Calculated properties

## Nb3O7F in #8
the RPA on two polymorphs (on r2SCAN's orbitals) results
ΔE_RPA (this structure minus the other): 82 meV atom⁻¹